According to DFT-PBEsol, a neutral Al interstitial in alpha-AlF3 (space group R-3c) (32-atom cell) has a cell spin magnetic moment of 1 Bohr magnetons and a largest local spin magnetic moment μ_spin of 0.136 Bohr magnetons.
According to DFT (r2SCAN), a 2D sheet of Hf2Zr3S10 has an electron affinity of 5.21 eV.
According to DFT (r2SCAN), the (11-20) face of LiInO2 (space group R-3m, #166) (slab thickness = 4.8 Å) has an ionization energy of 5.28 eV.
At the revPBE level, HfTiGeSiO8 (space group Pm, #6) shows an electron band mass of 0.95 m₀.
At the revPBE level, the As_Te defect (site 3 of 5) in Cd3Mn2Te5 (space group Cm, #8) (1 in every 15 substituted) shows a cell spin magnetic moment of 29 Bohr magnetons and a largest local spin magnetic moment μ_spin of 4.761 Bohr magnetons.
At the hybrid DFT (HSE06) level, the (001) face of cubic RbBH4 (space group F-43m, #216) (slab thickness = 13.9 Å) shows an electron affinity of 0.77 eV.
At the DFT-PBE level, the B_Si defect (site 4 of 5) in SnSi5Ge6 (space group Pm, #6) (1 in every 10 substituted) shows an energy of substitution of 0.95 eV.
At the DFT (r2SCAN) level, the (11-20) face of Ga2NP (space group R3m, #160) (slab thickness = 7.0 Å) shows a γ_surf of 0.57 J/m^2.
At the PET-OMat-S (machine-learned potential) level, GeBi2Se2Te2 (space group R-3m, #166) shows a VRH shear modulus G of 15.93 GPa, an isotropic Young's modulus in the Voigt–Reuss–Hill (VRH) scheme of 43.12 GPa, an elastic stiffness c11 of 73.08 GPa, an elastic stiffness c12 of 36.99 GPa, an elastic stiffness c13 of 39.39 GPa and an elastic stiffness c33 of 63.44 GPa.
According to HSE06@PBE, zincblende CdS has a calculated band gap of 2.05 eV. Experimentally, CdS (F-43m) has a band gap of 2.4 eV (sphalerite).
At the MACE-MPA-0 (machine-learned potential) level, the (001) face of B1 RbCl (slab thickness = 16.7 Å) shows a γ_surf of 0.12 J/m^2.
At the DFT-PBE level, the (001) surface of LiNiO2 (space group I41/amd) (8.3 Å film) shows a γ_surf of 1.17 J/m^2.